Calculated properties

Compound  Space group  Functional  Density of electronic states at ε_F [per eV per atom]
hexagonal AgNi2AuO4  P-6m2  r2SCAN+U  0.44